Simulation summary

indium fluoride InF₃ in R-3c, #167 by r2SCAN meta-GGA -> formation energy -2.80 eV per atom; vs expt.: formation enthalpy = -1189 kJ/mol
Lu₂Au₂Al intermetallic in Immm, #71 by r2SCAN meta-GGA -> formation energy -0.74 eV per atom
potassium silver sulfide K₂Ag₄S₃ in C2/m, #12 by DFT (PBE) -> formation energy -0.49 eV per atom
double perovskite Cs₂CuSbCl₆ by HSE06 hybrid DFT -> formation energy -1.36 eV per atom
PbTa2O6 in Amm2 by r2SCAN meta-GGA -> formation energy -2.73 eV per atom
Fe2NiPt in I-4m2 by DFT (PBE) -> formation energy -0.12 eV per atom
calcium nickel oxide Ca₂Ni₅O₁₂ in P-1, #2 by r2SCAN+U -> formation energy -1.31 eV per atom
BaCaSn intermetallic in Pnma, #62 by HSE06 hybrid DFT -> formation energy -0.77 eV per atom
CePt₂Be₂ intermetallic in P-3m1, #164 by DFT (PBE) -> formation energy -0.56 eV per atom
Er₄Rh₇Sn₆ intermetallic in Im-3m, #229 by DFT (PBE) -> formation energy -0.80 eV per atom
rock-salt InN in Fm-3m by r2SCAN meta-GGA -> formation energy 0.07 eV per atom; vs expt.: InN (P63mc): formation enthalpy = -4.2 kcal/mol (298 K)
MgRhPb intermetallic in Pnma, #62 by r2SCAN meta-GGA -> formation energy -0.26 eV per atom
lithium gold sulfide Li₈Au₂S₅ in I4/m, #87 by r2SCAN meta-GGA -> formation energy -1.24 eV per atom
Na₂AuBi intermetallic in Cmcm, #63 by DFT (PBE) -> formation energy -0.38 eV per atom
tantalum lead sulfide TaPb₇S₂ in P-3m1, #164 by r2SCAN+rVV10 -> formation energy -0.39 eV per atom
LiSi₂BO₆ in P1, #1 by r2SCAN meta-GGA -> formation energy -2.80 eV per atom